First-principles data

Within B3LYP-D4/C-PCM with no outer waters, [TeF4(H2O)] in aqueous solution (singlet complex with a distorted square-pyramidal structure) is found to have a O-H bond length of the most positive H of 0.975 Å, a zero-point energy of 82.5 kJ/mol and a coordination number of Te of 5.
SbF3(OH)⁻ (aq) (SS-4 geometry, singlet spin state) was studied in B3LYP-D4/C-PCM with no outer waters, where its O-H bond length of the most positive H equals 0.972 Å, its zero-point energy equals 45.5 kJ/mol and its coordination number of Sb equals 4.
Within B3LYP-D4/C-PCM with no outer waters, aqueous [CuF(OH)(H2O)3] (square pyramidal, doublet) is found to have a O-H bond length of the most positive H of 0.971 Å, a zero-point energy of 226.6 kJ/mol and a coordination number of Cu of 5.
Within B3LYP-D4/C-PCM with no outer waters, [Sn(OH)2(H2O)] in aqueous solution (distorted trigonal pyramidal, singlet) is found to have a O-H bond length of the most positive H of 0.973 Å, a zero-point energy of 127.3 kJ/mol and a coordination number of Sn of 3.
Within B3LYP-D4/C-PCM with no outer waters, [Pb(NH3)2(H2O)2]²⁺ dissolved in water (distorted seesaw, singlet) is found to have a O-H bond length of the most positive H of 0.971 Å, a zero-point energy of 320.1 kJ/mol and a coordination number of Pb of 4.
aqueous [B(C2H4NO2)(OH)2] (tetrahedral, singlet, ligand bound by 1 amine N and 1 carboxyl O; ligand, in any protonation state: glycinate) was studied in B3LYP-D4/C-PCM with no outer waters, where its O-H bond length of the most positive H equals 0.967 Å, its zero-point energy equals 274.9 kJ/mol and its coordination number of B equals 4.
Within B3LYP-D4/C-PCM with no outer waters, Ge(HPO4)(OH)3⁻ (aq) (tetrahedral, singlet, ligand bound by 1 phosphoryl O, protonated at phosphoryl O; ligand, in any protonation state: phosphate) is found to have a O-H bond length of the most positive H of 0.972 Å, a zero-point energy of 178.8 kJ/mol and a coordination number of Ge of 4.
the monocation [VOF(H2O)4]⁺ in water solution (distorted octahedron, spin multiplicity 2) was studied in B3LYP-D4/C-PCM with no outer waters, where its O-H bond length of the most positive H equals 0.972 Å, its zero-point energy equals 274.9 kJ/mol and its coordination number of V equals 6.